Simulation summary

Formula, Case, Method, Remark, Result
rhombohedral Sb2Te3, "silver interstitial, with the pure elements as reservoirs", r2SCAN+rVV10 with HSE06 band edges, an unsure finite-size correction; a lower state may be missing; not checked against measurements, "E_form (E_F at midgap) 0.59 eV; energetically most favorable charge state, Fermi level halfway between VBM and CBM 1 e"
gas-phase reaction Si(CH3)2(N(CH3)2)2 + SiCl(OSiH3)3 → SiCl(CH3)2(N(CH3)2) + Si(OSiH3)3(N(CH3)2), second reactant: a molecular model of a chloride; surface modeled: silica, transition-state theory with Eckart tunneling on PW6B95-D3(BJ)//ωB97X-D3(BJ), "not checked against measurements; part of the path wasn't followed, so the barrier may be higher", log₁₀[k_∞(100 °C)/(cm³ molec⁻¹ s⁻¹)] -29.9; log₁₀[k_∞(200 °C)/(cm³ molec⁻¹ s⁻¹)] -27.3; log₁₀[k_∞(300 °C)/(cm³ molec⁻¹ s⁻¹)] -25.6; log₁₀[k_∞(400 °C)/(cm³ molec⁻¹ s⁻¹)] -24.3